| Compound | Symmetry | System | Functional | Result |
|---|---|---|---|---|
| Bi$_{2}$InS$_{4}$I | C2/m, no. 12 | -3% biaxial strain in the (001) plane | r2SCAN meta-GGA | longest distance from I to its first shell of neighbours 4.090 Å; strain normal to the (001) plane 2.860 % |
| Zn5Ir6Al | Immm | - | r2SCAN+D3(BJ)-ATM | calculated band gap 0.00 eV |
| tantalum zirconium carbide TaZr$_{2}$C | Cmmm, no. 65 | - | DFT (PBEsol) | density 9.049 g/cm³; mean distance to the nearest neighbour 2.203 Å; lattice constant a 4.381 Å; lattice constant b 9.826 Å; lattice constant c 3.200 Å; mean distance from the Zr site to its 2 nearest neighbours 2.216 Å |
| titanium phosphide TiP | Fm$\bar{3}$m, no. 225 | on the lattice of ScP | HSE06 hybrid DFT | calculated band gap 0.00 eV |